When the reaction WF6 → WF5* + F* at a full inhibitor layer of bis(dimethylamino)dimethylsilane (bound by SiMe2(NMe2)2 + H* → SiC4H12N* + C2H7N; 2.1 per nm²) on amorphous SiO2 with 4.1×10¹⁴ OH/cm² (in-plane cell area 1.45 nm², pressure of the gas 10 Pa) is calculated with transition-state theory on optB88-vdW//r2SCAN+rVV10 (remark: not checked against measurements; a product has no bond to the surface, and might desorb; a surface atom is drawn up, over an unknown barrier; an unconfirmed saddle; one patch of a glass that a learned potential made; the product can fall back, so it assumes a further step that takes 1 s; the slab has a lower form; with estimated vibrations), the log10 of the net rate per site in s⁻¹ at 250 °C, ignoring competing reactions is -11.7, the log10 of the net rate per site in s⁻¹ at 400 °C, ignoring competing reactions is -9.4 and the log10 of the net rate per site in s⁻¹ at 550 °C, ignoring competing reactions is -9.3.

When the reaction MoO2Cl* + H2 → (MoO2Cl·H2)* (with its H-H bond parted) on TiN(111), with a full layer of O in the places of the next N, and H on one O in three, carrying the product of O-H* + MoO2Cl2 → O-MoO2Cl* + HCl (in-plane cell area 0.93 nm², pressure of the gas 10 Pa) is calculated with transition-state theory on optB88-vdW//r2SCAN+rVV10 (remark: not checked against measurements; includes a surface proton's move; other bonds change too; with estimated vibrations), the log10 of the net rate per site in s⁻¹ at 150 °C, ignoring competing reactions is -23.8, the log10 of the net rate per site in s⁻¹ at 250 °C, ignoring competing reactions is -18.8, the log10 of the net rate per site in s⁻¹ at 350 °C, ignoring competing reactions is -15.4 and the log10 of the net rate per site in s⁻¹ at 450 °C, ignoring competing reactions is -13.0.